DFT results

When Ba₂Ca₂Bi₃ in C2/m is calculated with r2SCAN + spin-orbit coupling, the valence spin splitting is 0.00 meV, the valence spin splitting coefficient α is 0.00 eV Å, the conduction spin splitting is 0.00 meV and the conduction spin splitting coefficient α is 0.00 eV Å.

When AgBi(SeO₄)₂ in I4̄ is calculated with r²SCAN (remark: elastically unstable), the density is 6.50 g/cm³.